Q: What does HSE06 on r²SCAN+rVV10 geometries give for an unsupported 6-cation-layer Hf0.5Zr0.5O2 (110) slab cleaved from the tetragonal P42/nmc phase (Miller indices referred to a 3.6 × 3.6 × 5.2 Å cell, alternating Hf and Zr planes, 1 HCl adsorbed per 26 Å² cell on each surface) (remark: this method missed its lab check; it may have no barrier to the lower form; sensitive to the arrangement of H; only metastable; the k-mesh can miss a band edge)?
A: The ionisation energy from the bulk band edge (mean of both faces) is 8.48 eV.

Q: What does r²SCAN+rVV10 give for an isolated slab with 3 metal-atom layers built from bulk ferroelectric Pca21 ZrO2 in the (001) orientation (Ps along c, 1 × (OH⁻ on the + face, H⁺ on the − face) adsorbed per cell of area 27 Å²) (remark: not checked against measurements; sensitive to the arrangement of H; the k-mesh can miss a band edge)?
A: The ionization energy (IE) of the surface toward which the polarization points is 6.19 eV, the ionisation potential at the negatively polarised face is 6.44 eV, the χ (P⁺ surface) is 2.68 eV, the electron affinity (negative polarization face) is 2.93 eV and the calculated bandgap energy (counting any surface states) is 3.51 eV.

Task: estimate the one-shot HSE06 on r²SCAN+rVV10 orbitals and geometries result for a free-standing (001) film of 16 cation layers cut from rutile (P42/mnm) GeO2 (bare) (remark: this method missed its lab check; the k-mesh can miss a band edge).
Answer: ionisation energy from the bulk band edge (mean of both faces) 8.02 eV

Q: What does r²SCAN+rVV10 give for a free-standing (001) film of 7 cation layers cut from tetragonal (P42/nmc) HfO2 (indexed on a 3.6 × 3.6 × 5.2 Å cell, bare) (remark: the same calculation in HSE06 missed its lab check; the k-mesh can miss a band edge)?
A: The ionisation energy from the bulk band edge (mean of both faces) is 8.34 eV.

Task: estimate the HSE06 on r²SCAN+rVV10 geometries result for a freestanding (110)-oriented film of rocksalt MgO (Fm-3m, 9 cation layers thick) (clean slab) (remark: not checked against measurements; the k-mesh can miss a band edge).
Answer: ionization energy averaged over both surfaces 5.49 eV, EA (average of both surfaces) 1.96 eV and calculated bandgap energy (counting any surface states) 3.53 eV

Q: What does r²SCAN+rVV10 give for a free-standing (-111) film of 6 cation layers cut from monoclinic (P21/c) HfO2 (bare, doped with 1 La for Hf and 1 F for O per 44 Å² cell, dopants in the middle layers) (remark: not checked against measurements; the k-mesh can miss a band edge)?
A: The ionisation energy I measured to the upper of the slab's two vacuum levels is 6.81 eV, the IE (lower-E_vac face) is 6.38 eV, the electron affinity Eea of the termination with the higher vacuum energy is 3.04 eV, the lower-vacuum-level-side electron affinity is 2.61 eV and the calculated bandgap energy (counting any surface states) is 3.78 eV.

Task: estimate the one-shot HSE06 on r²SCAN+rVV10 orbitals and geometries result for a (0001)-cut slab of B4 (wurtzite, P63mc) GaN with 6 cationic layers and vacuum on both sides (2×2 cell (35 Å²), adsorbed ion pairs at 3 per cell, Cl⁻ on the positive face, H⁺ on the negative face) (remark: this method missed its lab check; sensitive to the arrangement of H; the k-mesh can miss a band edge).
Answer: bulk-referenced ionization potential of the positively polarized surface 8.52 eV and IE from the bulk valence band edge (P⁻ face) 4.82 eV

Task: estimate the r²SCAN+rVV10 result for a free-standing (111) film of 5 cation layers cut from cubic (fluorite, Fm-3m) CeO2 (with 7 H2O taken up on each face per 51 Å² cell) (remark: not checked against measurements; some molecules are loosely bound and turn easily; sensitive to the arrangement of H; the k-mesh can miss a band edge).
Answer: ionization energy averaged over both surfaces 5.95 eV, EA (average of both surfaces) 3.82 eV and calculated bandgap energy (counting any surface states) 2.14 eV

Q: What does one-shot HSE06 on r²SCAN+rVV10 orbitals and geometries give for an unsupported 4-cation-layer slab model of the rutile (P42/mnm) SnO2 (110) surface (clean slab) (remark: not checked against measurements; the k-mesh can miss a band edge)?
A: The ionization energy averaged over both surfaces is 8.71 eV.

Task: estimate the one-shot HSE06 on r²SCAN+rVV10 orbitals and geometries result for a free-standing (112)-oriented anatase TiO2 film (I41/amd, 6 cation layers thick) (adsorbate density 1 HCl/29 Å² on each face) (remark: this method missed its lab check; sensitive to the arrangement of H; the k-mesh can miss a band edge).
Answer: ionisation energy from the bulk band edge (mean of both faces) 9.41 eV

Task: estimate the one-shot HSE06 on r²SCAN+rVV10 orbitals and geometries result for a free-standing (100) film of 6 cation layers cut from β (C2/m) Ga2O3 (indexed on a 12.2 × 3.0 × 5.8 Å cell, bare) (remark: this method missed its lab check; the k-mesh can miss a band edge).
Answer: ionisation energy from the bulk band edge (mean of both faces) 8.18 eV

Q: What does r²SCAN+rVV10 give for a (11-20)-cut slab of B4 (wurtzite, P63mc) ZnO with 10 cationic layers and vacuum on both sides (adsorbate density 1 HF/29 Å² on each face) (remark: not checked against measurements; sensitive to the arrangement of H; the k-mesh can miss a band edge)?
A: The ionization energy averaged over both surfaces is 7.16 eV, the EA (average of both surfaces) is 5.63 eV and the calculated bandgap energy (counting any surface states) is 1.53 eV.